According to r2SCAN meta-GGA, FeAu5 intermetallic (P-62m, No. 189) has a site moments (Fe) of 3.39 μB.
At the r2SCAN meta-GGA level, chromium manganese iridium germanide (CrMnIrGe) (F-43m, No. 216) shows a site moments (Cr) of -2.47 μB, a site moments (Mn) of 3.74 μB, a site moments (Ir) of 0.33 μB and a site moments (Ge) of 0.09 μB.
At the r2SCAN meta-GGA level, MnPtGa intermetallic (P-62m, No. 189) shows a site moments (Mn) of 3.96 μB and a site moments (Ga) of -0.08 μB.
According to r2SCAN meta-GGA, lanthanum magnesium cobalt boride (La2MgCo5B2) (P4/mbm, No. 127) has a site moments (La) of -0.04 μB.
According to r2SCAN meta-GGA, ScTi2W intermetallic (P4/mmm, No. 123) has a site moments (Sc) of 0.48 μB, a site moments (Ti) of 0.36 μB and a site moments (W) of -0.18 μB.
At the r2SCAN meta-GGA level, platinum aluminum chromium oxide (PtAlCrO6) (P42nm, No. 102) shows a site moments (Pt) of -0.17 μB and a site moments (Cr) of 1.52 μB.
At the r2SCAN meta-GGA level, TiNi8 intermetallic (I4/mmm, No. 139) shows a site moments (Ti) of -0.24 μB.
At the r2SCAN meta-GGA level, sodium gadolinium molybdenum oxide (NaGdMo2O8) (I-4, No. 82) shows a site moments (Gd) of 6.90 μB.
At the r2SCAN+rVV10 level, ScPu2Cl6 (C2/m) shows a site moments (Sc) of 0.39 μB and a site moments (Pu) of 5.22 μB.
According to r2SCAN meta-GGA, thallium plutonium oxide (Tl6PuO12) (R-3, No. 148) has a site moments (Pu) of 1.30 μB.
At the r2SCAN+U+rVV10 level, vacancy-ordered double perovskite Rb2MoBr6 shows a site moments (Mo) of 1.61 μB.
At the r2SCAN meta-GGA level, AuTi2S4 (Fd-3m) shows a site moments (Ti) of 0.37 μB.